DFT results

Mg$_{3}$W$_{4}$Se$_{8}$Br$_{6}$ (P312, #149) by r2SCAN+rVV10 => magnetization M 0.00 μB/atom
zircon-type LuVO4 (I41/amd) by r2SCAN+rVV10 => magnetization M 0.00 μB/atom
YB$_{3}$O$_{6}$ (Ibam, #72) by r2SCAN+rVV10 => magnetization M 0.00 μB/atom
ScPtGa5 (P4/mmm) by r²SCAN => magnetization M 0.00 μB/atom
RbAlTiO$_{4}$ (Cm, #8) by r²SCAN => magnetization M 0.00 μB/atom
Ru3P2 (Pn-3m) by r²SCAN => magnetization M 0.00 μB/atom
Tl2PtBr4 (I4/m) by rev-vdW-DF2 => magnetization M 0.00 μB/atom
Mg$_{3}$P$_{2}$ (R-3c, #167) by r2SCAN+rVV10 => magnetization M 0.00 μB/atom
LiBaInAs$_{2}$ (P2/m, #10) by HSE06 => magnetization M 0.00 μB/atom
Hf$_{2}$Ni$_{2}$Bi$_{3}$ (R3m, #160) by r²SCAN => magnetization M 0.00 μB/atom
Bi$_{4}$SnTe$_{4}$ (P-3m1, #164) by optB86b-vdW => magnetization M 0.00 μB/atom
LuRh$_{3}$B$_{2}$ (P6/mmm, #191) by PBE => magnetization M 0.00 μB/atom
RbCl$_{2}$F (P4/mmm, #123) by r2SCAN+rVV10 => magnetization M 0.00 μB/atom
Eu$_{2}$SiO$_{4}$ (P2$_{1}$/c, #14) by r²SCAN => magnetization M 2.00 μB/atom; vs experiment: Eu2SiO4 (orthorhombic, Pnma): saturation moment per atom 1.86 μB (single crystal, 0 K)
ScSbO$_{4}$ (I4$_{1}$md, #109) by HSE06 => magnetization M 0.00 μB/atom
WO$_{3}$ (Fd-3m, #227) by r²SCAN => magnetization M 0.00 μB/atom